DFT results

InGaZnO4 [P2/m], vacancy of Ga next to interstitial H, Ga and Zn ordered in rows, charge -2 by r²SCAN → Bader charge on a single O atom at 1.4 Å from the defect centre -1.32 e, Bader charge on a single O atom at 2.0 Å from the defect centre -1.25 e, avg. Bader charge (2 O sites, 2.4 Å from defect center) -1.27 e, Bader charge on a single O atom at 2.8 Å from the defect centre -1.29 e, Bader charge on a single Ga atom at 2.9 Å from the defect centre 1.93 e, avg. Bader charge (2 Zn sites, 2.9 Å from defect center) 1.33 e
SiPh(OMe)3 adsorbed on amorphous SiO2 with 2.1 OSiMe3 and 2.1 OH per nm², intact molecule, surface coverage 0.69 nm^-2 by r2SCAN+rVV10 (remark: not checked against measurements; distant slab atoms move, so it may depend on the cell's size; one small patch, and a learned potential made the glass; the surface is metastable, as it has a lower form) → binding energy to the surface (negative if bound) -0.94 eV